Calculated properties

Hf-doped rutile TiO2 (3 Hf replacing Ti in 8 formula units), orthorhombic Imm2, single SQS, no external stress, in the ideal rutile basis with b ≥ a
functional: PBEsol
remark: not checked against measurements
lattice constant a: 4.703 Å
lattice constant b: 4.703 Å
lattice constant c: 3.044 Å
volume per formula unit: 33.66 Å³
largest deviation of a cell angle from 90°: 1.0 degrees

gaseous GaMe(iBu), name: isobutyl(methyl)gallium
functional: ωB97X-D3(BJ)
Hirshfeld charge on the Ga atom: 0.31 e
Hirshfeld charge on the methyl ligand: -0.17 e
Hirshfeld charge on the isobutyl ligand: -0.14 e
Hirshfeld spin population on the Ga atom: 0.70
Hirshfeld spin population on the methyl ligand: 0.12
Hirshfeld spin population on the isobutyl ligand: 0.18

In-Ga-Zn oxide (amorphous, 4:2:3 metal atomic ratio), O atom (bonded to 1 In and 3 Zn; 3.26 Å from the defect) at interstitial H (charge +1; as a hydroxyl; nearest metals Zn at 2.5 Å, Zn at 2.5 Å, In at 2.5 Å, Ga at 2.8 Å and Ga at 2.8 Å)
functional: LAK on r2SCAN geometries
remark: such values missed their lab check; a learned potential made the glass
quadrupole coupling C_Q of ¹⁷O: -3.26 MHz

cubic Y2O3 [Ia-3], Na migration by the interstitial mechanism, path: the lowest for long-range travel, charge +1
functional: PBEsol
remark: not checked against measurements
migration barrier: 1.10 eV

a free-standing (111) film of 5 cation layers cut from polar orthorhombic (Pca21) ZrO2, polar axis c, with 2 × (O replaced by NH) on each face per 46 Å² cell
functional: r2SCAN+rVV10
remark: the same calculation in HSE06 missed its lab check; sensitive to the arrangement of H; the k-mesh can miss a band edge
ionisation energy (from the bulk band edge, polarization's positive face): 5.47 eV
ionisation energy (from the bulk band edge, polarization's negative face): 6.88 eV

O interstitial in amorphous In-Ga-Zn-O (In:Ga:Zn = 3:1:1), peroxide when q = 0, with d(O–In) = 2.19, 2.25 Å for one O, d(O–Zn) = 2.05 Å and d(O–In) = 2.23 Å for the other
functional: HSE06
remark: a learned potential made the glass; not checked against measurements, and a related check on crystals missed; one site in one model; includes a lasting rearrangement of the glass
transition level above valence band (0/-2): 1.57 eV

Ru(0001)-(2×2) with 0.25 ML of O in hcp sites, Cl atom (bonded to In, and to Ru of the surface; one of 2 alike) of intact adsorbed InCl3, coverage = 0.99/nm2
functional: RPBE ΔSCF on r2SCAN+rVV10 geometries
remark: its lab check passed, but had no case like this; partly dissociated, with a bond stretched by over 18%; at best metastable, as a reacted form is lower
core-level Cl 2p3/2 binding energy (from the Fermi level, calibrated to one measured line): 197.59 eV

cubic Ni3Al [Pm-3m, #221], diffusion of interstitial chlorine, exposed to Cl2 at 1 bar, extrapolated from infinite dilution, ignoring compound formation
functional: RPBE + harmonic transition-state theory on rescaled r2SCAN geometries and vibrations
remark: not checked against measurements; run without spin, though r2SCAN would give the crystal moments; the small cell strains the interstitial, raising its energy; the small cell strains the saddle, raising its energy
log10 of the permeability in atoms/(m s) (100 °C): -52.0
log10 of the permeability in atoms/(m s) (400 °C): -21.0
log10 of the permeability in atoms/(m s) (800 °C): -6.6

electron-impact ion-pair formation from gas-phase WF4Cl giving WF3Cl⁺ and F⁻
functional: B2GP-PLYP-D3(BJ)//ωB97X-D3(BJ)
remark: not checked against measurements
thermochemical threshold energy at 0 K: 9.98 eV

the gas-phase dissociative electron attachment e⁻ + GeMe2(NH2) → GeMe(NH2) + CH3⁻
functional: r2SCAN-D4//ωB97X-D3(BJ)
remark: not checked against measurements
thermochemical threshold energy at 0 K: 1.59 eV

w-AlN, chlorine-on-nitrogen substitution (Cl_N), Q = +1, S = 1/2, point group ~Cs
functional: r2SCAN on HSE06 geometries
net spin on all the Al atoms: 0.63 electrons
net spin on all the Cl atoms: 0.00 electrons
net spin on all the N atoms: 0.37 electrons

surface decomposition of SiH3F* to SiH2F* + H* on the Si termination of TiSi2(111) in the C54 phase
functional: r2SCAN+rVV10//rev-vdW-DF2
remark: the same calculation in rev-vdW-DF2 missed its lab check; DFT didn't follow the whole path; the saddle is mainly another motion than the bond's breaking
activation barrier from the adsorbed reactant: 0.23 eV
energy of the transition state relative to the gas-phase reactant: -0.27 eV

the reaction Al(CH3CH(CH2)CH3)2I* → Al(CH3CH(CH2)CH3)2* + I* on Al/Sc-terminated Al3Sc(111)
functional: RPBE//rev-vdW-DF2
energy of the transition state relative to the gas-phase reactant: -0.30 eV

single Li atom on a free-standing 1H-MoS2 sheet one layer thick, with one S vacancy on its upper face, stretched 4% biaxially, at the energy maximum along the penetration reaction coordinate
functional: r2SCAN+rVV10
height above the sheet's mid-plane: -0.07 Å
Bader charge of Li: 0.81 e
Hirshfeld moment of Li: 0.08 μB
net spin moment: 3 μB
shortest Li-Mo distance: 2.24 Å
shortest Li-S distance: 2.25 Å

cubic Rh [Fm-3m, #225], three-layer twin on (111), for the pair of bounding faces
functional: RPBE on r2SCAN geometries
remark: not checked against measurements
fault energy: 183 mJ/m²

amorphous InGaZnO4 (a-InGaZnO4), O atom (of a hydroxyl; neighbours In at 2.18 Å (which has 5 O), In at 2.23 Å (6 O), In at 2.52 Å (6 O); H at 0.970 Å; 0.97 Å from the defect) at interstitial H (charge +1; as a hydroxyl; nearest metals In at 2.6 Å, In at 2.6 Å, In at 2.8 Å, Ga at 3.3 Å and In at 3.3 Å)
functional: r2SCAN with half a core hole
remark: such values missed their lab check; a learned potential made the glass
shift of the onset of the O K-edge absorption (relative to the same atom without the defect): 2.64 eV
shift of the centroid of the O K-edge absorption (relative to the same atom without the defect): 1.47 eV